First-principles data

rock-salt magnesium telluride
functional: HSE06@PBE
calculated band gap: 1.09 eV
experiment: MgTe (phase not stated): band gap = 3.49 eV

T2-MgAl2C2 [P-3m1], -3% uniaxial strain along [11-20], other dimensions held
functional: LDA
calculated band gap: 1.70 eV

diamond-cubic germanium, biaxially strained by +0.75% in the (001) plane
functional: LAK
calculated band gap: 0.00 eV

antifluorite Na2Se [Fm-3m], +1% biaxial strain in the (110) plane
functional: HSE06@PBE
calculated band gap: 2.86 eV